Computed values

bare (110) face of NiAl vs. amorphous SiO₂ with 4.1 OH per nm², initial uptake of tricarbonyl(trimethylenemethane)ruthenium with no inhibitor, 10 Pa precursor partial pressure / transition-state theory on r2SCAN+rVV10 (no better than guessing on published processes) (remark: this method missed its lab check on sticking probabilities; first steps on ideal surfaces, not a film's selectivity; one patch of a glass that a learned potential made; the reference surface relaxed to a lower form; the slab has a lower form; this approach missed its lab check on selectivity; uptake on NiAl(110) may be too high) / log₁₀ of the uptake selectivity ratio, NiAl(110) over SiO₂, at 150 °C 7.6